Calculated properties

Ni3Y4Ge (Pmm2) by r2SCAN => average net Bader charge per Y atom 1.54 e, average net Bader charge per Ni atom -1.48 e, average net Bader charge per Ge atom -1.70 e
Ga3K3As4 (Pnna) by r2SCAN+rVV10 => average net Bader charge per K atom 0.77 e, average net Bader charge per Ga atom 0.65 e, average net Bader charge per As atom -1.06 e
KLiFe2Br8 (P-3) by r2SCAN+U+rVV10 => average net Bader charge per K atom 0.90 e, average net Bader charge per Li atom 0.91 e, average net Bader charge per Fe atom 1.42 e, average net Bader charge per Br atom -0.58 e
Mo4Nb2Ge3C3 (C2/c) by r2SCAN => average net Bader charge per Nb atom 1.46 e, average net Bader charge per Mo atom 0.94 e, average net Bader charge per Ge atom -0.63 e, average net Bader charge per C atom -1.60 e